FeF3 [R32], transition: Néel / r2SCAN+U fit to orders, mean field / T_N^MF (total-energy mapping): 477 K